Computed values

1. isolated In adatom on Zn(0001) at an A step (square microfacet): transition-state theory on RPBE with r²SCAN+rVV10's prefactor (remark: the same calculation in r2SCAN+rVV10 missed its lab check on barriers; the prefactor is assumed, and may be tenfold off; only a scale, as the barrier is under 3 kT) exchange rate per path for step descent at 25 °C 9.6e+10 s⁻¹, exchange rate per path for step descent at 100 °C 1.6e+11 s⁻¹, exchange rate per path for step descent at 250 °C 2.9e+11 s⁻¹, exchange rate per path for step descent at 400 °C 4e+11 s⁻¹
2. isolated Pd adatom on Au(111) at an A step (square microfacet): transition-state theory on RPBE with r²SCAN+rVV10's prefactor (remark: the same calculation in r2SCAN+rVV10 missed its lab check on barriers; the prefactor is assumed, and may be tenfold off) exchange rate per path for step descent at 25 °C 6.5e+09 s⁻¹, exchange rate per path for step descent at 100 °C 1.9e+10 s⁻¹, exchange rate per path for step descent at 250 °C 6.6e+10 s⁻¹
3. isolated Zn atom adsorbed at the B-type ledge of Al(111) (triangular microfacet geometry): transition-state theory on r²SCAN+rVV10 (remark: this method missed its lab check on barriers; the prefactor is assumed, and may be tenfold off; only a scale, as the barrier is under 3 kT) exchange rate per path for step descent at 25 °C 1e+12 s⁻¹, exchange rate per path for step descent at 100 °C 1.1e+12 s⁻¹, exchange rate per path for step descent at 250 °C 1.3e+12 s⁻¹, exchange rate per path for step descent at 400 °C 1.4e+12 s⁻¹
4. isolated Sn adatom on Pt(111) at an A step (square microfacet): transition-state theory on RPBE with PBEsol's prefactor (remark: the same calculation in r2SCAN+rVV10 missed its lab check on barriers; the prefactor is assumed, and may be tenfold off) exchange rate per path for step descent at 25 °C 2000 s⁻¹, exchange rate per path for step descent at 100 °C 130000 s⁻¹, exchange rate per path for step descent at 250 °C 1.4e+07 s⁻¹, exchange rate per path for step descent at 400 °C 1.9e+08 s⁻¹
5. a single Ru adatom at an A step (with a square microfacet), with Sb in every third site of its edge, of Ru(0001): transition-state theory on RPBE with PBEsol's prefactor (remark: the same calculation in r2SCAN+rVV10 missed its lab check on barriers; the adatom is metastable, as it's lower once it enters or rearranges the surface; functionals disagree on its spin; the added element's arrangement is assumed; the prefactor is assumed, and may be tenfold off) exchange rate per path for step descent at 25 °C 87000 s⁻¹, exchange rate per path for step descent at 100 °C 2.9e+06 s⁻¹, exchange rate per path for step descent at 250 °C 1.6e+08 s⁻¹, exchange rate per path for step descent at 400 °C 1.4e+09 s⁻¹
6. isolated Mn adatom on Mg(0001) at an A step (square microfacet): transition-state theory on r²SCAN+rVV10 (remark: this method missed its lab check on barriers; the adatom is metastable, as it's lower once it enters or rearranges the surface; the prefactor is assumed, and may be tenfold off; only a scale, as the barrier is under 3 kT) exchange rate per path for step descent at 25 °C 7.9e+11 s⁻¹, exchange rate per path for step descent at 100 °C 8.7e+11 s⁻¹, exchange rate per path for step descent at 250 °C 9.7e+11 s⁻¹, exchange rate per path for step descent at 400 °C 1e+12 s⁻¹
7. single Zn adatom at a densely packed step edge of Rh(100): transition-state theory on r²SCAN+rVV10 with PBEsol's prefactor (remark: this method missed its lab check on barriers; the program warned about an electronic state; the slab's magnetism may be an artefact; the prefactor is assumed, and may be tenfold off) exchange rate per path for step descent at 25 °C 8.4e-11 s⁻¹, exchange rate per path for step descent at 100 °C 3e-06 s⁻¹, exchange rate per path for step descent at 250 °C 0.48 s⁻¹, exchange rate per path for step descent at 400 °C 370 s⁻¹